Computed values

Q: What does r²SCAN+rVV10 give for SiH3(NSi2H6) adsorbed on a full inhibitor layer of butanethiol (bound by BuSH → C4H9S* + ½ H2; 6.1 per nm²) on clean W(110) surface (1.48 nm² cell)?
A: The net charge of the adsorbed molecule by Bader charge analysis is 0.01 e.